First-principles data

| compound | space group | system | method | remark | E_f [eV] |
|---|---|---|---|---|---|
| VCrMnSi | F-43m | neutral V vacancy, 32-atom cell, from the pure elements | PET-OMat-S (machine-learned potential) | - | 2.31 |
| IrAl5 | I4/mcm | neutral Al interstitial, 24-atom cell, Ir-rich | r2SCAN-L | doubtful: it includes the strain energy of another functional's geometry | 1.83 |
| Sc4Pt2AuAg | R-3m | neutral Pt-on-Au antisite, 32-atom cell, from the pure elements | HSE06 hybrid DFT | doubtful: it includes the strain energy of another functional's geometry | -1.16 |
| Ag6Cu5Al | Amm2 | neutral B_i, 36-atom supercell, referenced to the pure elements | HSE06 hybrid DFT | doubtful: it includes the strain energy of another functional's geometry | 1.81 |
| Sn3Sb2As | I4/mmm | neutral Sn_As, 30-atom supercell, referenced to the pure elements | DFT (PBEsol) | - | 0.18 |
| TaNi5 | F-43m | neutral Ni-on-Ta antisite, 24-atom cell, Ni-rich | HSE06 hybrid DFT | doubtful: it includes the strain energy of another functional's geometry | 0.33 |
| Sc5SbBi4 | Immm | neutral V_Bi (site 2 of 2), 30-atom supercell, referenced to the pure elements | r2SCAN+SOC | doubtful: it includes the strain energy of another functional's geometry | 3.02 |
| NbMoS2Se2 | Pm | neutral S vacancy (site 3 of 4), 24-atom cell, from the pure elements | r2SCAN+rVV10 | - | 3.78 |
| FeCuBi2O6 | R3 | neutral V_O (3-fold site), 40-atom supercell, referenced to the pure elements | r2SCAN meta-GGA | not the ground state; doubtful | 1.42 |
| ScFe2Al4 | I4/mmm | neutral V_Sc, 28-atom supercell, referenced to the pure elements | MACE-MPA-0 (machine-learned potential) | - | 1.08 |
| MgZn3SSe3 | Cm | neutral Mg_Zn (site 1 of 3), 32-atom supercell, referenced to the pure elements | DFT (PBEsol) | - | -1.07 |
| MgNiSi3 | I4mm | neutral V_Si (5-fold site), 25-atom supercell, referenced to the pure elements | r2SCAN-L | doubtful: it includes the strain energy of another functional's geometry | 1.02 |
| Sr2CaIn2As4 | P-1 | neutral In-on-As antisite (next to 1 Ca, 3 In and 3 Sr), 36-atom cell, from the pure elements | DFT (PBEsol) | - | 1.78 |
| NbMn8Ru3 | P3m1 | neutral V_Mn (site 1 of 4), 36-atom supercell, referenced to the pure elements | r2SCAN+rVV10 | doubtful: the reference from which the result counts may be unsound | 2.22 |
| Al6As5Sb | C222 | neutral Al_i, 24-atom supercell, referenced to the pure elements | DFT-LDA | doubtful: it includes the strain energy of another functional's geometry | 2.72 |
| Hf4NbCN4 | R3m | neutral V_Hf (site 2 of 4), 30-atom supercell, referenced to the pure elements | MACE-MPA-0 (machine-learned potential) | - | 3.87 |
| Ni6CuGe | P-6m2 | neutral Ni vacancy (site 1 of 2), 24-atom cell, from the pure elements | N12 | doubtful: it includes the strain energy of another functional's geometry | 1.41 |
| Ta2MoCo8Ni | P3m1 | neutral V_Ta (next to 10 Co, 3 Ni and 3 Ta), 36-atom supercell, referenced to the pure elements | DFT (PBEsol) | - | 4.04 |
| Co2NiCu5 | Pmm2 | neutral Co_Cu (site 4 of 5), 32-atom supercell, referenced to the pure elements | DFT-LDA | doubtful: it includes the strain energy of another functional's geometry | 0.55 |
| Sc4InC2S | P-6m2 | neutral N_i, 32-atom supercell, referenced to the pure elements | r2SCAN meta-GGA | - | -0.40 |
| Fe3Si | P4/mmm | neutral Fe-on-Si antisite, 32-atom cell, Fe-rich | optPBE-vdW | doubtful: it includes the strain energy of another functional's geometry | 0.29 |
| KLiZnTe2 | I-4m2 | neutral Te-on-Zn antisite, 25-atom cell, from the pure elements | r2SCAN+D3(BJ) | - | 2.48 |
| NaAuS2O8 | P21/c | neutral S_Au, 48-atom supercell, referenced to the pure elements | MACE-MPA-0 (machine-learned potential) | - | 0.40 |
| Y4ScP5 | I4/m | neutral Y_i, 30-atom supercell, referenced to the pure elements | vdW-DF2 | doubtful: it includes the strain energy of another functional's geometry | 3.65 |
| NbW4S10 | Cm | neutral V_S (site 6 of 10), 30-atom supercell, referenced to the pure elements | rev-vdW-DF2 | doubtful: it includes the strain energy of another functional's geometry | 3.38 |
| RuPt4NiGe4 | Amm2 | neutral V_Ge (next to 2 Ni, 4 Pt and 2 Ru), 30-atom supercell, referenced to the pure elements | r2SCAN+SOC | doubtful: it includes the strain energy of another functional's geometry | 1.98 |
| Ga4N3P | Pmn21 | neutral Li interstitial, 32-atom cell, from the pure elements | r2SCAN+rVV10 | doubtful: it includes the strain energy of another functional's geometry | 1.57 |
| ScPt5P | P4/mmm | neutral Sc-on-Pt antisite (11-fold site), 28-atom cell, from the pure elements | BEEF-vdW | - | -0.54 |
| ZrTi3Pt4Si4 | Pm | neutral Zr_Pt (site 2 of 4), 24-atom supercell, referenced to the pure elements | DFT (PBEsol) | - | 2.60 |
| K2Sn2S5 | C2/c | neutral S vacancy (site 3 of 3), 36-atom cell, from the pure elements | optB86b-vdW | doubtful: it includes the strain energy of another functional's geometry | 1.34 |
| AgCu9 | Cmmm | neutral C_i, in the copper-rich limit, using a cell of 50 atoms | r2SCAN+SOC | doubtful: it includes the strain energy of another functional's geometry | 2.23 |
| Rh5Sn | Cmmm | neutral V_Rh (site 1 of 3), in the rhodium-rich limit, using a cell of 36 atoms | DFT (PBEsol) | - | 1.12 |